[ωB97X-D3(BJ)] gaseous SnMeF3⁻, doublet, anion of: trifluoro(methyl)tin: ∠(F–Sn–F)_max = 164 deg